At the r2SCAN level, Zn$_\text{i}$ in TiTa$_{2}$C$_{2}$ [C2/c] shows a binding energy of one added Zn atom of -2.65 eV, a voltage for one added Zn atom of -1.32 V, a volume that one added Zn atom takes up of 14.1 Å³ and a change of the cell's net moment with one Zn atom added of 0.00 μB. At the r2SCAN level, Hf$_{6}$CoGa$_{2}$ [P$\bar{6}$2m] (remark: the magnetic order is undecided) shows a largest atomic moment of 0.08 μB and a size of the spin polarisation at Fermi level of 13 %.